Simulation summary

Formula & Symmetry & Theory & Result \\
\hline
CeRh$_2$Si & #63 & r²SCAN & ħω_p 2.51 eV; Fermi velocity v$_F$ (rms) 1.96 ×10⁵ m/s; ρ·λ 21.7 ×10⁻¹⁶ Ω m²; lowest free-carrier plasma energy 2.07 eV; maximum plasma frequency 2.83 eV; figure of merit ρλ along the optimal transport axis 18.8 ×10⁻¹⁶ Ω m² \\
Mg2TiPd8 & C2/m & r²SCAN & mean interband ε″ (800–2500 nm) 46 \\